Computed values

When the (11-20) surface of La3BiS2 (P-3m1) (6.4 Å film) is calculated with DFT (r2SCAN), the density of states within about 0.2 eV of the Fermi level is 0.445 states/eV per atom.

We ran hybrid DFT (HSE06) on a (100)-oriented Au6In2Sn surface (C2/m) (6.5 Å film) and found that its density of states within about 0.2 eV of the Fermi level is 0.325 states/eV per atom.

We ran DFT (r2SCAN) on a (110)-oriented GaGe2Sb surface (I-42d) (8.4 Å film) and found that its density of states within about 0.2 eV of the Fermi level is 0.119 states/eV per atom.

We ran r2SCAN+rVV10 on SrMgLaIn (F-43m) and found that its density of states within about 0.2 eV of the Fermi level is 0.628 states/eV per atom and its mean Fermi velocity is 3.522 10⁵ m/s.

We ran hybrid DFT (HSE06) on Mn2Fe3Co2 (C2/m) and found that its density of states within about 0.2 eV of the Fermi level is 0.369 states/eV per atom, its spin polarisation near the Fermi level is -39.55 % and its largest spin moment on one atom is 3.784 μB.

When the (100) surface of Zr2Zn3 (Fdd2) (4.6 Å film) is calculated with HSE12s, the density of states within about 0.2 eV of the Fermi level is 0.725 states/eV per atom.

When Ca3Ag2Ge4 (C2/m) is calculated with hybrid DFT (HSE06), the density of states within about 0.2 eV of the Fermi level is 0.312 states/eV per atom.

When a (110)-oriented Rh4CoAl5 surface (P4/mmm) (8.3 Å film) is calculated with hybrid DFT (HSE06), the density of states within about 0.2 eV of the Fermi level is 0.262 states/eV per atom, the spin polarisation near the Fermi level is 7.51 % and the largest spin moment on one atom is 1.617 μB.

When a (100)-oriented V3Si2 surface (P4/mbm) (6.3 Å film) is calculated with DFT (LDA), the density of states within about 0.2 eV of the Fermi level is 1.166 states/eV per atom.

When a (010)-oriented BaRu2Ge2 surface (Fddd) (7.9 Å film) is calculated with GAM, the density of states within about 0.2 eV of the Fermi level is 0.770 states/eV per atom.

When MgYPd2 (P4/mmm) is calculated with hybrid DFT (HSE06), the density of states within about 0.2 eV of the Fermi level is 0.368 states/eV per atom and the mean Fermi velocity is 7.525 10⁵ m/s.

We ran optB88-vdW on a (10-10)-oriented Sc6PtSe2 surface (P-62m) (12.9 Å film) and found that its density of states within about 0.2 eV of the Fermi level is 1.129 states/eV per atom.

When a (010)-oriented HfPtSi surface (P2_1/m) (3.9 Å film) is calculated with rev-vdW-DF2, the density of states within about 0.2 eV of the Fermi level is 0.473 states/eV per atom.

When a (100)-oriented TiTaMo4 surface (Cmmm) (4.4 Å film) is calculated with hybrid DFT (HSE06), the density of states within about 0.2 eV of the Fermi level is 1.182 states/eV per atom.

When the (100) surface of Hf8Si (I4/mmm) (9.3 Å film) is calculated with DFT-PBEsol, the density of states within about 0.2 eV of the Fermi level is 1.017 states/eV per atom.

When the (001) surface of FePdSb4 (P21/c) (9.6 Å film) is calculated with DFT (r2SCAN), the density of states within about 0.2 eV of the Fermi level is 0.442 states/eV per atom.